Simulation summary

Within PBE, a (1 1 0)-oriented surface of Hf5C2N3 in I4/mmm (6.8 Å thin film) is found to have a N(E) within ~0.2 eV of E_F of 0.224 states/eV per atom.